Calculated properties

Within hybrid DFT (HSE06), an interstitial Pd atom in monoclinic ordered Sc0.125Al0.875N [Cm, no. 8] (an ordered alloy) (remark: a lower state may be missing; the carriers may be the host's own; a charge may not be stable; a further charge may be stable; this method missed its lab check) is found to have a highest stable charge state of 4 e.

Within hybrid DFT (HSE06), a complex of substitutional Ca on the Ga site and substitutional Ti on the Ga site in beta-gallium(III) oxide [C2/m, no. 12] (in its lowest form at each charge) (remark: not checked against measurements) is found to have a V_rel (q = 0) of 13.3 Å3, a biaxial strain coefficient of the formation energy, (001) plane, tensile strain positive, charge state q = 0 of -243 meV/% and a slope of defect formation energy vs. axial tensile strain, uniaxial stress in the [100] direction, q = 0 of -54 meV/%.

cubic ruthenium monosilicide [Pm-3m, no. 221] (in biaxial tension in (111), equal strains in the plane, free along its normal) was studied in DFT (r2SCAN), where its mean in-plane true stress σ_∥ (biaxial ε = 0.8%) equals 2.49 GPa, its mean in-plane true stress σ_∥ (biaxial ε = 2%) equals 6.43 GPa and its mean in-plane true stress σ_∥ (biaxial ε = 4%) equals 13.1 GPa.

(V_S + F) near the interface of monolayer MoS2 with an overlying amorphous SiO2 film (1.5 Å into the monolayer MoS2 from interface 1) was studied in HISS (remark: one site in one model; the same calculation in HSE06 missed its lab check), where its Fermi level at the +1/0 charge-state crossover, relative to the monolayer MoS2 VBM equals 0.93 eV and its Fermi level at the 0/-1 charge-state crossover, relative to the monolayer MoS2 VBM equals 2.05 eV.

γ-polytype InSe (R3m) where Zn occupies 3.12% of the In sites, dopant density 5.3 × 10²⁰ cm⁻³ (bulk layered crystal, periodic array of neutral dopants, site beside 3 Se and 1 In (in its layer's lower half, along z), at the undoped r2SCAN+rVV10 lattice, site symmetry 3m, no spin-orbit coupling) was studied in LAK on r2SCAN+rVV10 geometries (remark: not checked against measurements; another form is close in energy, and other methods may prefer it), where its Ω_cell × rms hole–dopant matrix element M_kk′ for k and k′ 0.52 Å⁻¹ apart at 0.36 eV from the band edge equals 160 eV Å³.

Within DFT (r2SCAN), a complex of substitutional C on the O site and substitutional Y on the Hf site in monoclinic hafnia [P21/c, no. 14] (charge +3, on the O site with 3 Hf at 2.04 to 2.14 Å) (remark: such values missed their lab check) is found to have a defect-induced change in the 1s binding energy of one oxygen atom 4.3 Å from the center of the defect (initial-state model, relative to the perfect crystal) of 0.69 eV, a defect-induced change in the 1s binding energy of one oxygen atom 4.5 Å from the center of the defect (initial-state model, relative to the perfect crystal) of 0.87 eV and a defect-induced change in the 1s binding energy of one oxygen atom 4.8 Å from the center of the defect (initial-state model, relative to the perfect crystal) of 0.76 eV.

An O atom (bonded to 1 In and 2 Ga; 3.10 Å from the defect) at an O vacancy (charge +2; the missing O was bonded to 2 Ga and 1 Zn; nearest metals Zn at 2.0 Å, Ga at 2.3 Å, Ga at 2.6 Å, In at 3.0 Å and Ga at 3.7 Å) in amorphous In-Ga-Zn oxide (In:Ga:Zn = 1:4:1) was studied in LAK on r2SCAN geometries (remark: such values missed their lab check; a learned potential made the glass; includes a lasting rearrangement of the glass), where its ¹⁷O quadrupole coupling C_Q (eQV_zz/h) equals 5.91 MHz.

Within r2SCAN+rVV10//rev-vdW-DF2, bond cleavage in WOCl4* forming WCl4* + O* on Si-terminated tetragonal WSi2(112) after preadsorption of 12.1 O atoms nm⁻² (1.24 nm² cell) (remark: the same calculation in rev-vdW-DF2 missed its lab check on clean surfaces' barriers; the surface itself rearranges; it may split as it lands; the barrier may be far too high, as the path may not begin at the reactant's lowest pose; the layer rearranges into a higher form than its reference, and a lower one may exist; may include a further rebuilding of the surface) is found to have an intrinsic activation energy of the surface step, from the adsorbed reactant of 1.79 eV.

Within HSE06-D3//r2SCAN+rVV10, CF2 on bare Ge(111)-(2×2) featuring adatoms and rest atoms (coverage 0.60 per nm², intact) (remark: the same calculation in r2SCAN+rVV10 missed its lab check; at best metastable, as a reacted form is lower in r2SCAN+rVV10; a bond of the surface opens) is found to have an adsorption energy, defined as E(adsorbate/surface) − E(surface) − E(free adsorbate) of -1.92 eV.

Within B3LYP-D4/C-PCM, the first transition state in aqueous cleavage of the Si-Ge bond of SiH2(OH)-GeH3 (cluster model of SiGe) by HF2⁻ with NH4⁺ (3 further explicit waters, etchant at 1 mol/L, its parts already together, associative path; at this point: Si-F forms and 2 H transfers) is found to have a length of the Si–Ge bond to the leaving group of 2.390 Å, an imag. freq. (abs. value) of 189 1/cm, an incipient Si–F bond length of 2.386 Å and an entering group–reaction centre–leaving group angle of 78 deg.

Within DFT (PBEsol), Sr/Nb co-doped tetragonal HfO2 (P42/nmc) with 6.25% Sr and 12.5% Nb on the cation sites (stress-free, one quasi-random Hf26Nb4Sr2O64 cell) (remark: the same calculation in r2SCAN+rVV10 missed its lab check; the tetragonal cell is distorted, and is tetragonal only on average; linear only in small fields; functionals disagree widely) is found to have a direction-averaged clamped-strain static permittivity of 35.4, a lowest principal static dielectric constant at constant strain of 20.1, an intermediate principal static dielectric constant at constant strain of 37.1 and a highest principal static k value at fixed strain of 48.9.

Within r2SCAN+rVV10, antipolar orthorhombic (Pbca) Hf0.5Zr0.5O2 with Sr on 6.25% of the cation sites and compensating vacancies on 3.12% of the O sites (clamped to the polar phase's (111) plane at -2% biaxial strain, in its own lowest orientation, one quasi-random Hf15Zr15Sr2O62 cell) (remark: not checked against measurements) is found to have a shortest lattice parameter of the pseudocubic cell of 4.994 Å, a pseudocubic lattice parameter b_pc, with a_pc ≤ b_pc ≤ c_pc of 5.091 Å and a longest pseudocubic lattice constant of 5.236 Å.